Simulation summary

Compound & Space group & System & Theory & Remark & Result \\
\hline
SrCa$_{4}$O$_{5}$ & No. 12 & - & rigid-ion Morse (force field) & - & lowest q = 0 optical phonon frequency ν$_{opt}$ (minus sign if imaginary) 121.7 cm⁻¹ \\
CrScNa$_{2}$Se$_{4}$ & P2/m & neutral Na vacancy (site 1 of 2), calculated in a cell of 32 atoms & r²SCAN & doubtful: the moment doesn't fit the electron count, so bands are partly filled on this k-mesh & net spin magnetization integrated over the cell 11.44 μB; max. atomic spin moment m$_{s}$ 3.085 μB \\
tellurium(IV) oxide & No. 43 & (010) slab, 13.2 Å film & HSE & - & conduction band minimum below the vacuum level 2.22 eV \\
Ge$_{5}$Si$_{3}$ & No. 115 & Sb on the Ge site (site 3 of 3), 1 in 20 & r²SCAN & - & lattice constant a 3.970 Å; lattice parameter c 11.16 Å; average distance from the dopant site to its 4 nearest neighbors 2.621 Å; ΔV/V (per-atom volumes) 1.282 % \\
WTi3O8 & Pmm2 & neutral O vacancy (site 1 of 6), 24-atom cell, from the pure elements & r²SCAN & - & formation enthalpy 3.56 eV \\
Sn2TeSe6 & C2/m & sheet, 1 layer & TASK & - & ionization energy 5.73 eV \\
Pt$_{2}$Cu$_{3}$ & No. 12 & neutral B in an interstitial position, 30-atom cell & r²SCAN & - & density of electronic states g(E) within roughly 0.4 eV on either side of the Fermi level 0.492 states/eV per atom \\
Mg6Ga5N & R-3c & Al substituting for Ga (10-fold site), 1 in 10 & r²SCAN+SOC & - & substitutional energy 0.41 eV \\
CaIn$_{6}$Ga & No. 123 & neutral In monovacancy (site 2 of 2), 32-atom cell & HSE & - & density of electronic states g(E) within roughly 0.4 eV on either side of the Fermi level 0.414 states/eV per atom \\
Ti3TaRu2 & P4/mmm & (110) surface, 6.5 Å film & SevenNet-l3i5 (machine-learned potential) & - & E$_{surf}$ 1.87 J m-2 \\
Ta2Nb2As5P3 & Cm & neutral As-on-P antisite (next to 3 As, 2 Nb and 1 Ta), 36-atom cell, from the pure elements & MS0 & doubtful: it includes the strain energy of another functional's geometry & formation enthalpy 0.14 eV \\
CaPb$_{2}$Te$_{3}$ & No. 71 & - & LDA & - & conduction-band effective mass 0.15 m₀ \\